Calculated properties

compound	space group	theory	effective electron mass at 20° to the a direction [m0]	me* at 17° from the (010) plane normal [m0]	electron effective mass at 16° from the normal to the ab plane [m0]
C7H6Cl2O3S	P-1	r2SCAN+rVV10	6.4	11	17